## interstitial N at the coincidence interface of Al3Sc(111) with Si-terminated 3C-SiC(111), solute coverage 1 atom per 1.16 nm², 4:13 coincidence cell, 13.9° rotation, SiC strained 4.1% and 4.1%
r2SCAN results
remark: not checked against measurements; an idealized interface, with no sites tried inside the SiC; the conductor would break within itself first; includes a transfer of charge that parted faces wouldn't have
surface segregation energy of an interstitial solute from bulk Al3Sc onto the SiC fracture surface (< 0 when bound): -0.28 eV

## interstitial O at the coincidence interface of Al3Sc(111) with two sheets of graphene, one solute atom per 0.87 nm², matched at 3:16 surface cells, rotated by 30°, graphene strained by 1.8% and 1.8%
r2SCAN+rVV10 results
remark: not checked against measurements; an idealized interface, with no sites tried inside the graphene
free-surface segregation energy from an interstitial site in bulk Al3Sc (negative if bound) (solute on the graphene fracture surface): 4.00 eV